Calculations on YPt5As (P4/mmm) with DFT-PBEsol yield a lowest zone-center optical phonon frequency (negative if imaginary) of 81.79 1/cm.
With DFT-HSE06, we obtain for YAgAl (Imm2) a lowest zone-center optical phonon frequency (negative if imaginary) of 63.88 1/cm.
Calculations on ordered In0.125Ga0.375Al0.5As (R3m) with MACE-MPA-0+D3(BJ) (machine-learned potential) yield a lowest zone-center optical phonon frequency (negative if imaginary) of 28.50 1/cm.
With DFT-PBEsol, we obtain for chalcopyrite LiGaTe2 (I-42d) a lowest zone-center optical phonon frequency (negative if imaginary) of 41.82 1/cm, a mean high-frequency relative permittivity of 7.576 and a mean long-wavelength refractive index of 2.752.
With PET-OMat-S (machine-learned potential), we obtain for Fe4Ag3Pt2 (Imm2) a lowest zone-center optical phonon frequency (negative if imaginary) of 46.24 1/cm.
Calculations on SrOsF6 (R-3m) with DFT-r2SCAN yield a lowest zone-center optical phonon frequency (negative if imaginary) of -708.6 1/cm.
Calculations on Cu3Bi3Te5Se (Cm) with PET-OMAD-S (machine-learned potential) yield a lowest zone-center optical phonon frequency (negative if imaginary) of 28.57 1/cm.
Calculations on ZnSiN2 (R3m) (on the lattice of ZnGeN2) with PET-MAD-S 1.6 (machine-learned potential) yield a lowest zone-center optical phonon frequency (negative if imaginary) of 183.8 1/cm.
Calculations on SnH7N3O3 (P2_1/c) with rVV10 yield a lowest zone-center optical phonon frequency (negative if imaginary) of 29.86 1/cm.
Calculations on SrTa2P2O11 (Cm) with PET-MAD-S 1.6 (machine-learned potential) yield a lowest zone-center optical phonon frequency (negative if imaginary) of -85.23 1/cm.
With SevenNet-0 (machine-learned potential), we obtain for WPtNi2Al4 (R3m) a lowest zone-center optical phonon frequency (negative if imaginary) of 53.76 1/cm.
With PET-MAD-S 1.6 (machine-learned potential), we obtain for CdSb2 (P-3m1) a lowest zone-center optical phonon frequency (negative if imaginary) of 79.05 1/cm.
With MACE-MPA-0 (machine-learned potential), we obtain for RuCo2Si4 (R-3m) a lowest zone-center optical phonon frequency (negative if imaginary) of 109.3 1/cm.
Calculations on Rh3Cu2 (R-3m) with PET-OMAD-S (machine-learned potential) yield a lowest zone-center optical phonon frequency (negative if imaginary) of 84.21 1/cm.
With PET-OMAD-S (machine-learned potential), we obtain for Zn3Pb5S8 (Pm) a lowest zone-center optical phonon frequency (negative if imaginary) of 14.73 1/cm.
Calculations on La3Co2NiSn3 (P-62m) with MACE-MPA-0 (machine-learned potential) yield a lowest zone-center optical phonon frequency (negative if imaginary) of 76.92 1/cm.